According to r2SCAN meta-GGA, Ag$_{5}$Au$_{5}$Ba$_{2}$ [Pmmm] has a lattice constant a of 4.583 Å, a lattice constant b of 5.740 Å and a lattice constant c of 10.24 Å.

At the DFT (PBEsol) level, the (110) face of Ag$_{2}$SiAs$_{2}$ [I-42d] (film thickness 7.2 Å) shows a surface energy of 0.51 J/m2.

According to TASK, Br substituting for O (4-fold site) in A-La$_{2}$O$_{3}$ (1/27 substitution) has a largest spin moment on one atom of 0.062 μB.

At the r2SCAN meta-GGA level, Bi$_{2}$Sn$_{4}$P [R-3m] shows a lattice constant a of 4.303 Å and a lattice constant c of 37.71 Å.

According to TM, S substituting for C in rock-salt ZrC (1/16 substitution) (remark: doubtful: it includes the strain energy of another functional's geometry) has a substitution energy of -1.37 eV.

According to HSE06 hybrid DFT, Al$_{4}$RuTaTi$_{2}$ [Pmm2] has a density of states within about 0.4 eV of the Fermi level of 0.472 states/eV per atom.

According to DFT (PBEsol), Ga substituting for Sn in Zn2Sn2PSb3 [C2] (1 in 8) has a calculated gap between filled and empty levels of 0.000 eV.

At the vdW-DF3-opt1 level, KTlTe2 [I4/mcm] shows a calculated band gap of 0.00 eV.

According to r2SCAN meta-GGA, Cr substituting for Ti in geikielite (MgTiO3) [R-3] (1 in 8) has a substitution energy of 4.05 eV.

At the PBEsol+SOC level, CoZrHfSi$_{2}$ [I-4m2] shows a magnetic moment of 0.20 μB/atom.

According to r2SCAN meta-GGA, Se-site P (next to 2 Ge, 3 Li and 1 Zr) in Li₂GeZrSe₄ [P2/m] (P doping level: 12.5%) has a calculated gap between filled and empty levels of 0.000 eV.

According to r2SCAN meta-GGA, the (100) face of ZnTl$_{2}$F$_{4}$ [I4/mmm] (film thickness 10.3 Å) has an electron affinity of 2.73 eV.

According to HSE06 hybrid DFT, the (010) face of Au$_{5}$Hf [Cmmm] (film thickness 18.1 Å) has a work function of 4.92 eV.

At the HSE06 hybrid DFT level, a neutral Ag vacancy in Au5Ag4 [I4/mmm] (27-atom cell, Au-rich) (remark: doubtful: it includes the strain energy of another functional's geometry) shows a formation energy of 0.55 eV.

At the r2SCAN meta-GGA level, the (10-10) face of Ag$_{3}$Y$_{3}$Si$_{2}$Ge [P-62m] (film thickness 18.1 Å) shows a surface energy of 1.56 J/m2.

According to r2SCAN meta-GGA, a neutral interstitial H atom in Bi$_{3}$In$_{13}$ [Amm2] (supercell of 32 atoms) (remark: doubtful: it relaxed to a cell whose proportions differ from the given one's by over 8%) has a density of states within about 0.4 eV of the Fermi level of 0.427 states/eV per atom.

According to r2SCAN meta-GGA, a neutral Au-on-Ni antisite in Ga$_{3}$AuNi$_{4}$ [P4/mmm] (supercell of 32 atoms) has a mean outward shift of the defect site's first shell of neighbours of 0.071 Å and a largest shift of a host atom of 0.205 Å.

At the DFT-LDA level, a neutral Mg monovacancy (5-fold site) in Mg$_{3}$BN$_{3}$ [P4/mmm] (supercell of 56 atoms) shows a net spin moment of the cell of 1.925 μB and a largest spin moment on one atom of 0.269 μB.

At the r2SCAN meta-GGA level, a neutral Fe monovacancy in Fe$_{4}$MnW [F-43m] (24-atom host supercell, chemical potentials taken from the elemental phases) shows a formation energy of 1.88 eV.

According to HSE06 hybrid DFT, AgInSnTe4 [I-4] has a calculated widest gap near the Fermi level of 1.376 eV and a calculated gap between filled and empty levels of 1.376 eV.

At the r2SCAN meta-GGA level, the (010) face of Zn$_{2}$CaRb$_{2}$Se$_{4}$ [C2/m] (film thickness 4.1 Å) shows an ionization potential of 4.60 eV.

At the PBEsol+DMFT level, a neutral Ru-on-Ni antisite (next to 11 Ni and 1 Ru) in Ni$_{8}$Ru [I4/mmm] (supercell of 27 atoms) shows a largest lasting moment of a d shell in the paramagnet of 0.443 μB and a largest instantaneous moment of a d shell of 1.592 μB.

At the HSE06 hybrid DFT level, the (110) face of Hf$_{4}$C$_{3}$N [P4/mmm] (film thickness 9.2 Å) shows a calculated band gap of 0.00 eV.

At the DFT (PBEsol) level, Sn substituting for Ti in NiAs-type TiSe (1/18 substitution) shows a density of states within about 0.4 eV of the Fermi level of 0.678 states/eV per atom.